Computed values

[r²SCAN+rVV10] GaAsO4 (P21/c): electron density-of-states effective mass = 0.33 m_e, hole DOS mass = 3.72 m_e, smallest vertical gap to the next band up among states near the conduction band edge = 2.70 eV, electron effective mass in the lightest direction = 0.32 m_e, effective electron mass m_n* in the direction of largest mass = 0.37 m_e, splitting between the spin-up and spin-down conduction band minima = 0.00 eV
[r²SCAN+rVV10] NaBiTiO4 (P2/c): electron density-of-states effective mass = 2.55 m_e, hole DOS mass = 3.65 m_e, smallest vertical gap to the next band up among states near the conduction band edge = 0.00 eV, electron effective mass in the lightest direction = 0.49 m_e, splitting between the spin-up and spin-down conduction band minima = 0.00 eV, energy separation to the next conduction band at the CBM = 0.22 eV